Calculations on NiSnBiSb (Pm, No. 6) (periodic 1/1 multilayer) with MACE-MPA-0 (machine-learned potential) yield a ΔHf of 0.15 eV/atom.

With GGA-PBEsol, we obtain for YCu3AsP (P3m1) (1 + 1 superlattice) a V/N of 15.1 Å^3/atom.

With r²SCAN, we obtain for hafnium indium carbide (Hf2InC) (R-3m, No. 166) a density of 11.43 g/cm³, a mean nearest-neighbour (NN) spacing of 2.484 Å, a unit-cell parameter a of 3.314 Å, a unit-cell parameter c of 22.16 Å and a mean bond length at the In site for 12-fold coordination of 3.221 Å. Measurements on Hf2InC (P63/mmc) find a density of 11.57 g/cm³ (theoretical density from lattice parameters).

Calculations on Ta3Pt (Pm-3n, No. 223) with GGA-PBEsol yield a V/N of 16.9 Å^3/atom.